Simulation summary

Q: What does rev-vdW-DF2//r2SCAN+rVV10 give for the reaction O-H* + HfCl4 → O-HfCl3* + HCl at a full inhibitor layer of methanethiol (bound by MeSH + OH* → CH3S* + H2O; 3.3 per nm²), less one molecule per cell, on a-HfO2 with a surface OH coverage of 6.7 per nm² (1.19 nm² of surface per supercell) (remark: not checked against measurements; from a constrained structure, not a true saddle; one patch of a glass that a learned potential made)?
A: The transition-state energy referenced to the reactants at infinite separation is -0.34 eV and the ΔE‡ shift of the TS level by the inhibitor (inhibited − uninhibited, best site on each) is 0.97 eV.